Simulation summary

DD-PBE0 on HSE06 geometries gives nitrogen incorporated on the oxygen sublattice neighboring an interstitial hydrogen atom in baddeleyite-type hafnium oxide (charge +1, spin 1/2, on the O site with 3 Hf at a mean 2.08 Å, about C1 symmetry, nucleus: Hf with 6 O at 2.05 to 2.24 Å and 1 N at 2.17 Å, 2.17 Å from the atom with the most spin) (remark: this charge is never the stable one; the isotropic part lacks core polarization) an isotropic ¹⁷⁷Hf hyperfine coupling a of -16.4 MHz and an axial ¹⁷⁷Hf hyperfine coupling b (A∥ = a + 2b) of 0.38 MHz.